DFT results

α-cristobalite SiO2(101) with 4.9 single silanols per nm², band of the rock of CH3 bonded to Si (the highest in wavenumber of 3 such; 3 modes per cell) at the reacting site before the step O-SiMe3* + SiCl4 → O-SiCl3* + SiMe3Cl (earlier: SiMe3(NMe2) binds at O-H and loses NMe2 as HNMe2), 1.6 nm² cell by rev-vdW-DF2 (remark: not checked against measurements) → IR intensity per cell with the field normal to the surface 24 km/mol